1. Ti₆Cr₆Ge₃SiSb₂ in P31m, trigonal: r2SCAN largest atom-resolved magnetic moment 2.60 Bohr magnetons, magnetization 0.44 T, magnitude of the spin polarisation of the Fermi-level density of states 18 %, energy change from FM to the most stable non-FM ordering 134 meV per magnetic atom
2. Bi2CoO4 in Fddd: r2SCAN largest atom-resolved magnetic moment 2.39 Bohr magnetons, magnetization 0.00 T, energy change from FM to the most stable non-FM ordering -7 meV per magnetic atom
3. Ti₃VN₄ in R-3m, rhombohedral: r2SCAN largest atom-resolved magnetic moment 1.37 Bohr magnetons, magnetization 0.00 T, magnitude of the spin polarisation of the Fermi-level density of states 0.00 %, energy change from FM to the most stable non-FM ordering -178 meV per magnetic atom
4. VMoS₄F in P1, triclinic: r²SCAN+rVV10 (remark: the magnetic order is undecided) largest atom-resolved magnetic moment 1.95 Bohr magnetons, magnetization 0.09 T, magnitude of the spin polarisation of the Fermi-level density of states 20 %
5. MnGaF3 in R3m: HSE06 largest atom-resolved magnetic moment 4.25 Bohr magnetons, magnetization 0.00 T, energy change from FM to the most stable non-FM ordering -22 meV per magnetic atom
6. La₂MgMnO₆ in R-3, rhombohedral: r²SCAN+U largest atom-resolved magnetic moment 2.57 Bohr magnetons, magnetization 0.00 T, energy change from FM to the most stable non-FM ordering -4 meV per magnetic atom
7. VCr₂Cu in P4/nmm, tetragonal: r2SCAN largest atom-resolved magnetic moment 2.40 Bohr magnetons, magnetization 0.00 T, magnitude of the spin polarisation of the Fermi-level density of states 0.00 %
8. Ti₂NbO₅ in C2/m, monoclinic: r²SCAN+U largest atom-resolved magnetic moment 0.59 Bohr magnetons, magnetization 0.00 T, energy change from FM to the most stable non-FM ordering -8 meV per magnetic atom